Simulation summary

La5 Te1 Zn2 in #140 was studied in HISS, where its electronic DOS in a window of about ±0.4 eV centered on the Fermi energy equals 0.795 states/eV per atom.

Within DFT (PBEsol), Ni3C in R-3c is found to have an electronic DOS in a window of about ±0.4 eV centered on the Fermi energy of 0.621 states/eV per atom.

A neutral Sb vacancy in LaYSbO2 in I4mm (25-atom cell) was studied in r2SCAN+SOC (remark: doubtful: the cell's symmetry or starting geometry may have kept it from a lower structure), where its electronic DOS in a window of about ±0.4 eV centered on the Fermi energy equals 0.211 states/eV per atom.

Ge1 Pt9 Ti2 in #123 was studied in DFT (r2SCAN) (remark: doubtful: the average over energy may be far from the value at the Fermi level itself, and can even change the other way), where its electronic DOS in a window of about ±0.4 eV centered on the Fermi energy equals 0.503 states/eV per atom.

A P dopant on a C site (P_C) (site 1 of 2) in C1 N2 Nb2 V1 in #6 (1 in 4) was studied in DFT (PBEsol), where its electronic DOS in a window of about ±0.4 eV centered on the Fermi energy equals 0.451 states/eV per atom.

In1 Pt1 V6 in #200 was studied in DFT-LDA, where its electronic DOS in a window of about ±0.4 eV centered on the Fermi energy equals 1.274 states/eV per atom.

Within DFT (PBEsol), a neutral Au antisite on the Ga site (Au_Ga) (4-fold site) in Au1 Ga2 Pd1 Sr1 in #67 (30-atom cell) is found to have an electronic DOS in a window of about ±0.4 eV centered on the Fermi energy of 0.495 states/eV per atom.

Within hybrid DFT (HSE06), a Ga dopant on an Al site (Ga_Al) (next to 6 Al and 6 Ti) in Al3 Ti2 in #83 (1 in 24) is found to have an electronic DOS in a window of about ±0.4 eV centered on the Fermi energy of 0.420 states/eV per atom.

Within hybrid DFT (HSE06), a Bi dopant on a Si site (Bi_Si) (next to 5 Si, 4 Ta and 1 W) in Si4 Ta1 W1 in #12 (1 in 24) is found to have an electronic DOS in a window of about ±0.4 eV centered on the Fermi energy of 0.202 states/eV per atom.

A neutral vacancy on the Al sublattice (V_Al) (site 3 of 3) in a sheet of Al3 Ga1 N3 Sb1 (32-atom cell) was studied in DFT (PBEsol), where its electronic DOS in a window of about ±0.4 eV centered on the Fermi energy equals 0.289 states/eV per atom.

Cu1 Si4 Zr2 in #63 was studied in hybrid DFT (HSE06), where its electronic DOS in a window of about ±0.4 eV centered on the Fermi energy equals 0.222 states/eV per atom.

A neutral Zn vacancy in Sc4Ir2PdZn in R-3m (32-atom cell) was studied in HSE03, where its electronic DOS in a window of about ±0.4 eV centered on the Fermi energy equals 0.445 states/eV per atom.

Within HSE12s, a neutral vacancy on the Zn sublattice (V_Zn) in ordered Mg0.75Zn0.25Ga in #2 (32-atom cell) is found to have an electronic DOS in a window of about ±0.4 eV centered on the Fermi energy of 0.312 states/eV per atom.

Within hybrid DFT (HSE06), alpha-TiPd is found to have an electronic DOS in a window of about ±0.4 eV centered on the Fermi energy of 0.766 states/eV per atom.

Within LAK, S4 Ta1 W1 in #187 is found to have an electronic DOS in a window of about ±0.4 eV centered on the Fermi energy of 0.328 states/eV per atom.

Within SCAN+rVV10, Mg2NiCu in Fm-3m is found to have an electronic DOS in a window of about ±0.4 eV centered on the Fermi energy of 0.435 states/eV per atom.